Computed values

Within PET-OMat-S (machine-learned potential), HfNiGe (space group P6₃mc) is found to have a bulk modulus of 141 GPa.

Within PBEsol, In4GaBSb6 (space group C222) is found to have a bulk modulus of 49 GPa.